{"formula": "rhombohedral In5P3As2", "sg": "#166", "case": "(11-20) surface plane, 3.9 Å thick", "xc": "PBEsol", "surface energy γ [J m-2]": 0.57}
{"formula": "monoclinic Nb2TiSe6", "sg": "#12", "xc": "HSE06+D3(BJ)", "theoretical band-gap energy [eV]": 0.00}
{"formula": "rhombohedral Hf3ZrTiN5", "sg": "#160", "case": "Se_{N} defect (site 2 of 5), site fraction 1/20", "xc": "PBEsol", "substitution energy [eV]": 5.13}
{"formula": "monoclinic RbEuAsS3", "sg": "#14", "xc": "PBEsol+SOC", "remark": "doubtful", "maximum local spin moment [μB]": 6.539, "magnitude of the largest atomic orbital magnetic moment [μB]": 0.196}